Simulation summary

| Formula | Space group | Case | Functional | Remark | Result |
|---|---|---|---|---|---|
| ZrN | Fm-3m, no. 225 | Pt_i diffusion | r2SCAN | not checked against measurements | 3D migration barrier 1.92 eV; solution energy at the highest saddle point, relative to bulk Pt 10.01 eV; energy of the true interstitial relative to the lowest-energy configuration, in which it occupies a host site 1.41 eV; interstitial migration energy Em along a path that never takes a substitutional site 0.51 eV |
| θ-Al2O3 | C2/m | Mg migration by the interstitial mechanism, path: the lowest for long-range travel along one line, charge +2 | HSE06 | not checked against measurements | activation energy for migration 0.48 eV |